r2SCAN+U gives Cu3Mn2O8 (copper manganese oxide) (P-1) a mean Bader basin volume V_Bader of Cu of 10.3 Å3, a mean Bader basin volume V_Bader of Mn of 7.4 Å3 and a mean Bader basin volume V_Bader of O of 13.1 Å3.